Simulation summary

With r2SCAN+SOC, we obtain for a neutral Mg vacancy (V_Mg) (11-fold site) in Mg4Pd5Bi4 (space group No. 160) (52-atom cell) a density of states within about 0.4 eV of the Fermi level of 0.377 states/eV per atom.